DFT results

compound; space group; functional; result
NbIrAgPt; Pmmm; vdW-DF3-opt2; energy of formation -0.15 eV per atom
ZrAgAl; P-6m2; LDA+SOC; "density of states within about 0.2 eV of the Fermi level 0.714 states/eV per atom; mean Fermi velocity 3.522 10⁵ m/s"